Task: estimate the DFT-r2SCAN result for ordered Ba0.25Ca0.75O [Cmmm, No. 65].
Answer: volume 15.7 Å³ per atom

Task: estimate the DFT-r2SCAN result for Sc2ZrMg [Pmm2].
Answer: electron-phonon coupling constant λ 0.765 and electrons' mean free path at 300 K 1.519 nm

Q: What does PET-MAD-S 1.6+D3(BJ) (machine-learned potential) give for AgCd2AlTe4 [I-42m, No. 121]?
A: The formation energy is -0.48 eV per atom.

Q: What does WC give for half-Heusler ErPtSb?
A: The calculated band gap is 0.00 eV.